[r2SCAN+rVV10] NiAuZn (P4mm): density = 13.20 g/cm3, E_compound − E_competing phases = 41 meV atom⁻¹, cohesive energy per atom = 3.61 eV per atom, electronic DOS g(EF) = 0.37 per eV per atom
[r²SCAN] FeCo2Al4 (I4/mmm): density = 5.12 g/cm3, E_compound − E_competing phases = 90 meV atom⁻¹, cohesive energy per atom = 4.39 eV per atom, electronic DOS g(EF) = 0.22 per eV per atom